Calculated properties

formula; case; method; remark; result
O-site F dopant in amorphous InGaZnO (In/Ga/Zn = 1/3/2); O site, d(O–Ga) = 1.86, 1.89 Å and d(O–In) = 2.19 Å in the pristine structure, EF = E_CBM, chemical potentials from ½F2 and ½O2; HSE06 (relaxed in HSE06); "a learned potential made the glass; not checked against measurements; one site in one model"; energy of formation for charge state +1 -0.25 eV
C2H5* on F-precovered Ir(111), 11.6 F nm⁻²; 1.03 nm² surface supercell; optB88-vdW//rev-vdW-DF2; the same calculation in rev-vdW-DF2 missed its lab check on clean surfaces; "formation energy relative to CH4(g) and H2(g) 0.15 eV; change in adsorbate binding energy from the clean surface (positive = weakened, negative = strengthened) -0.60 eV"
Ni(PF3) adsorbed on Al-terminated Ni2Al3(10-11); -; r2SCAN+rVV10//rev-vdW-DF2; the same calculation in rev-vdW-DF2 missed its lab check; formation energy ΔEf with respect to solid nickel and gaseous HF, PH3 and H2 -3.24 eV
SiH2CH3 adsorbed on Si-terminated MnP-type RhSi(011) (axes b < a < c) precovered with 8.8 CH3 per nm²; 1.58 nm² surface supercell; RPBE//rev-vdW-DF2; "the same calculation in rev-vdW-DF2 missed its lab check on clean surfaces; the layer rearranges into a lower form than its reference; the search may have missed a lower arrangement of the layer"; "ΔEf (vs. CH4(g), SiH4(g), H2(g)) 1.33 eV; change in adsorbate binding energy from the clean surface (positive = weakened, negative = strengthened) 1.57 eV"